Computed values

* La12Ru6Sn [Im-3]: DFT-r2SCAN states at Fermi level with spin-orbit coupling 0.96 per eV per atom
* C₃₀H₃₄O₈ [C2]: r2SCAN+rVV10 hole mass (along a) 3.0 m_e, hole mass (along b) 19 m_e
* CdBaIO₆ [P312]: DFT-r2SCAN calculated whole band gap of the insulating spin 3.28 eV
* La-In-Sn compound La₉In₂Sn [P4/mmm]: DFT-r2SCAN mean Bader charge (La) 0.60 e, mean Bader charge (In) -1.76 e, mean Bader charge (Sn) -1.85 e
* Mo-Ni-Rh compound MoNi₂Rh [Pmmn]: DFT-r2SCAN interband ε2 (0.5 eV) 72, interband ε2 (0.75 eV) 56, interband ε2 (1 eV) 53, interband ε2 (1.25 eV) 54, interband ε2 (1.5 eV) 55, interband ε2 (2 eV) 50
* C₉H₅BrO₂ [P2₁]: r2SCAN+rVV10 shifted to the HSE06 gap onset of direct absorption at 1 per μm 4.05 eV, calculated onset above band gap 0.07 eV, onset of direct absorption at 10 per μm 4.08 eV, direct absorption at 589 nm 0.00 per μm, efficiency of an ideal solar cell 0.5 μm thick by direct absorption 0.0 %
* Nb₃SbP₆O₂₄ [Pc]: DFT-r2SCAN electrons per atom (filled shells, Nb 4d) 2.5, band centre from the valence band top (filled shells, Nb 4d) -5.96 eV, electrons per atom (filled shells, Sb 5s) 1.8, band centre from the valence band top (filled shells, Sb 5s) -5.39 eV, electrons per atom (filled shells, Sb 5p) 1.2, band centre from the valence band top (filled shells, Sb 5p) -5.98 eV
* FrOH·H2O [Cmc21]: DFT-r2SCAN volume 14 Å³ per atom
* NiMgSi₂O₆ [Pbca]: r2SCAN+U formation energy -2.8 eV per atom
* copper palladium chloride (CuPdCl₆) [C2/m]: r2SCAN+U+rVV10 formation energy -0.6 eV per atom
* C₇H₁₁NNiO₈ [P1̄]: r2SCAN+U+rVV10 effective density of valence states at 300 K 6.5e+20 per cm³, distance to the next valence band of its spin 0.20 eV, distance to the valence top of the other spin 0.64 eV
* thallium yttrium selenide (TlYSe₂) [R3̄m]: DFT-r2SCAN r2SCAN gap without the coupling 1.50 eV
* V-Co-Ni compound V₂CoNi₅ [Pbam]: DFT-r2SCAN magnetic moment 0.2 μB per atom
* KSb4O6I [P6/mmm]: DFT-r2SCAN formation energy -1.4 eV per atom
* Sc-Ni-In compound Sc₃Ni₆In₂ [Im3̄m]: DFT-r2SCAN permittivity at 633 nm (ε1) -9.9, permittivity at 633 nm (ε2) 23
* cerium thorium oxide (Ce₂Th₃O₉) [I4̄m2]: DFT-HSE06 calculated least direct gap 1.95 eV
* Y-Au-Zn-Al compound Y₂AuZn₄Al₃ [P4̄m2]: DFT-r2SCAN field gradient Vzz (Y) 3.65 ×10²¹ V/m², field gradient's asymmetry (Y) 0.03
* platinum palladium germanide (Pt₂PdGe) [Fmmm]: DFT-r2SCAN unscreened plasma energy of free electrons 2.04 eV, least unscreened plasma energy over polarisations 1.99 eV, lowest plasmon 21.77 eV, plasmonic quality −ε1/ε2 at 633 nm 0.02, sunlight absorbed by an opaque piece 40 %, daylight through a 10 nm film 16 %
* Fe₂CsP₅O₁₆ [Pc]: DFT-HSE06 calculated band gap 4.2 eV
* AgAu5 [Amm2]: DFT-r2SCAN width of hyperbolic range 0.00 eV, mean interband ε2 from 800 to 2500 nm 9.3
* manganese (Mn) [Im3̄m]: DFT-r2SCAN reflectance (450 nm) 30 %, reflectance (550 nm) 36 %, reflectance (633 nm) 33 %, reflectance (650 nm) 31 %
* BaNi2Zn9 [I41/amd]: DFT-r2SCAN states at the Fermi level per eV per atom of its element (Ba 5d) 1.10, states at the Fermi level per eV per atom of its element (Ni 3d) 0.72, states at the Fermi level per eV per atom of its element (Zn 3d) 0.010
* Ag-Au-Ga compound Ag₄Au₂Ga [Cmmm]: DFT-r2SCAN electrons per atom (filled shells, Ag 4d) 9.9, band centre from the Fermi level (filled shells, Ag 4d) -4.69 eV, electrons per atom (filled shells, Au 5d) 9.7, band centre from the Fermi level (filled shells, Au 5d) -4.90 eV, electrons per atom (filled shells, Ga 4s) 1.5, band centre from the Fermi level (filled shells, Ga 4s) -6.83 eV
* Mg-Ni-Cu compound Mg₆NiCu₅ [Immm]: DFT-r2SCAN reflectance (450 nm) 77 %, reflectance (550 nm) 78 %, reflectance (633 nm) 71 %, reflectance (650 nm) 71 %